AlB2N3 (Cmc21, No. 36), +2% (001) biaxial strain by r2SCAN meta-GGA => atomic volume 7.4 Å^3/atom
ZnCa4 (I4/m, No. 87) by optB88-vdW => atomic volume 34.5 Å^3/atom